DFT results

According to HSE06, Rb2NaCaF6 [Fm-3m] (remark: doubtful: the average over energy may be far from the value at the Fermi level itself, and can even change the other way) has a density of states within about 0.2 eV of the Fermi level of 1.345 states/eV per atom.